Computed values

Within TASK, an O vacancy with added NH near the interface of amorphous Al2O3 on amorphous InGaZn4O7 (0.1 Å into the amorphous Al2O3 from interface 1) (remark: one site in one model; shallow levels aren't counted; the passivant doesn't stay bonded at the defect; includes a wider rearrangement of the stack) is found to have a stable charge with the Fermi level at the VBM of amorphous InGaZn4O7 of 2 e and a stable charge with the Fermi level at the CBM of amorphous InGaZn4O7 of 0.00 e.

Within r2SCAN meta-GGA, interstitial-type O defect near the boundary of non-crystalline HfO2 on non-crystalline InGaZn4O7 (1.2 Å inside a-HfO2 from interface 1, coordinated by 2 O (q = +2) or by 2 Hf and 1 Zn (q = -2)) (remark: one site in one model; shallow levels aren't counted; includes a wider rearrangement of the stack; the defect moves or rebonds away from this site; its depth differs with its charge) is found to have a stable charge with the Fermi level at the VBM of amorphous InGaZn4O7 of 2 e and a stable charge with the Fermi level at the CBM of amorphous InGaZn4O7 of -2 e.